Computed values

bixbyite In2O3, Mo-Si pair (Mo_In–Si_In), charge +2, spin 1, on the In site with 6 O at a mean 2.19 Å and the In site with 6 O at a mean 2.19 Å, about C1 symmetry, nucleus: Mo with 6 O at 1.92 to 2.27 Å, part of the defect and with the most spin by r²SCAN on HSE06 geometries (remark: not checked against measurements) => ⁹⁵Mo quadrupolar coupling constant C_Q 6.60 MHz